compound  space group  system  method  remark  result  lab value
Hf3Ta2S2Se8  No. 1  I_Se center (site 1 of 8), substitution level 1/16  rVV10  -  average DOS within approximately ±0.4 eV of the Fermi level 0.284 states/eV per atom  -
Sr2Pt3Sn  No. 166  K_Sr center, substitution level 1/8  r2SCAN+rVV10  -  average DOS within approximately ±0.4 eV of the Fermi level 0.409 states/eV per atom  -
A15 Mo3Ir  -  Cu_Ir center, substitution level 1/8  PBEsol  -  average DOS within approximately ±0.4 eV of the Fermi level 1.008 states/eV per atom  -
rutile VO2  P42/mnm  Ga substituting for V, 1 in 8  optB88-vdW  -  average DOS within approximately ±0.4 eV of the Fermi level 0.467 states/eV per atom; near-E_F spin polarization 78.14 %; M_tot per cell 5.997 Bohr magnetons; largest local spin magnetic moment μ_spin 1.200 Bohr magnetons  -
ordered Hf0.25Zr0.75Zn2  No. 156  V_Zr[0] center (next to 1 Hf, 12 Zn and 3 Zr), 36-atom supercell  PBEsol  -  average DOS within approximately ±0.4 eV of the Fermi level 0.853 states/eV per atom  -
SrNbO3  No. 140  V_O[0] center (4-fold site), 40-atom supercell  r2SCAN  -  average DOS within approximately ±0.4 eV of the Fermi level 0.282 states/eV per atom  -
Rb2AgBr3Cl  No. 38  V_Rb[0] center, 28-atom supercell  HSE06  -  average DOS within approximately ±0.4 eV of the Fermi level 0.335 states/eV per atom  -
CoPt3  Pm-3m  -  PBEsol  -  average DOS within approximately ±0.4 eV of the Fermi level 1.324 states/eV per atom; near-E_F spin polarization -44.31 %; largest local spin magnetic moment μ_spin 1.878 Bohr magnetons  ordered moment = 1.64 μB (Cu3Au type, for Co, atomically ordered)
TaFeAs  No. 62  V_Ta[0] center, 24-atom supercell  HSE12s  -  average DOS within approximately ±0.4 eV of the Fermi level 0.357 states/eV per atom  -
La2AuSb4  No. 115  Sn_Sb center (site 2 of 3), doped with 6.25% tin  PBEsol  -  average DOS within approximately ±0.4 eV of the Fermi level 0.468 states/eV per atom  -
TaNb2W4Mo  No. 47  Ti_Nb center, substitution level 1/8  r2SCAN  -  average DOS within approximately ±0.4 eV of the Fermi level 0.577 states/eV per atom  -
strontium disilicide  No. 166  V_Si[0] center (site 1 of 2), 24-atom supercell  rev-vdW-DF2  -  average DOS within approximately ±0.4 eV of the Fermi level 0.257 states/eV per atom  -
Pt5Ag7  No. 6  O_i[0] center, 36-atom supercell  TM  -  average DOS within approximately ±0.4 eV of the Fermi level 0.497 states/eV per atom  -
Pt4In  No. 15  Cd_In center, substitution level 1/6  BEEF-vdW  -  average DOS within approximately ±0.4 eV of the Fermi level 0.710 states/eV per atom  -
Zr2NbMoS8  Imm2  -  rMS-RPBEl  -  average DOS within approximately ±0.4 eV of the Fermi level 0.298 states/eV per atom  -
Ta3S2  I4/mmm  neutral O interstitial, 25-atom cell  rVV10  -  average DOS within approximately ±0.4 eV of the Fermi level 0.593 states/eV per atom  -
NbMo2SSe5  -  V_Se[0] center (site 1 of 5) in a sheet, 27-atom supercell  GFN1-xTB (tight binding)  -  average DOS within approximately ±0.4 eV of the Fermi level 0.597 states/eV per atom  -
TaMo3Se8  No. 25  -  r2SCAN-L  -  average DOS within approximately ±0.4 eV of the Fermi level 0.314 states/eV per atom  -
Co2AgCu  No. 139  V_Ag[0] center, 36-atom supercell  BEEF-vdW  -  average DOS within approximately ±0.4 eV of the Fermi level 1.099 states/eV per atom; near-E_F spin polarization -73.64 %; M_tot per cell 31.31 Bohr magnetons; largest local spin magnetic moment μ_spin 1.790 Bohr magnetons  -
SrHf3As4  No. 194  V_As[0] center (next to 3 Hf and 3 Sr), 48-atom supercell  BEEF-vdW  -  average DOS within approximately ±0.4 eV of the Fermi level 0.387 states/eV per atom  -
Au13Ag3  No. 38  Li_Ag center (next to 2 Ag and 10 Au), substitution level 1/6  HSE06  doubtful  average DOS within approximately ±0.4 eV of the Fermi level 0.226 states/eV per atom  -
ScPt2Si2  No. 129  Ni_Si center (4-fold site), substitution level 1/16  N12  -  average DOS within approximately ±0.4 eV of the Fermi level 0.542 states/eV per atom  -
V6RhCu  No. 200  -  r2SCAN  -  average DOS within approximately ±0.4 eV of the Fermi level 0.997 states/eV per atom  -
Ba6IrPtAu2  R3  Hg substituting for Au (site 2 of 2), 7.14% Hg  HSE06  -  average DOS within approximately ±0.4 eV of the Fermi level 0.567 states/eV per atom  -
BaYCu2Ge2  No. 164  -  PBEsol  -  average DOS within approximately ±0.4 eV of the Fermi level 0.415 states/eV per atom  -
La3NiIn5  No. 157  V_In[0] center (9-fold site), 27-atom supercell  PBEsol  -  average DOS within approximately ±0.4 eV of the Fermi level 0.623 states/eV per atom  -
RuIrNi2Al4  No. 166  Cu_Ir center, substitution level 1/4  PBEsol  -  average DOS within approximately ±0.4 eV of the Fermi level 0.446 states/eV per atom  -
Sc8Sn2Se3S3  C2/m  -  HSE06  -  average DOS within approximately ±0.4 eV of the Fermi level 0.351 states/eV per atom; ΔE_mix vs. Cmmm Sc4SnSe3 and Cmmm Sc4SnS3 13.82 meV atom⁻¹  -
LaNiO3  No. 167  -  r2SCAN  doubtful  average DOS within approximately ±0.4 eV of the Fermi level 0.117 states/eV per atom; largest local spin magnetic moment μ_spin 1.008 Bohr magnetons  -
Mg4La2RhAg  Amm2  Y substituting for La (13-fold site), 1 in 8  mBEEF  -  average DOS within approximately ±0.4 eV of the Fermi level 0.589 states/eV per atom  -
Ba2Zn3TlSn4  P-4m2  -  PBEsol  doubtful  average DOS within approximately ±0.4 eV of the Fermi level 0.271 states/eV per atom  -
C15 TiCo2  No. 227  In_Ti center, substitution level 1/8  LDA+SOC  -  average DOS within approximately ±0.4 eV of the Fermi level 1.433 states/eV per atom  -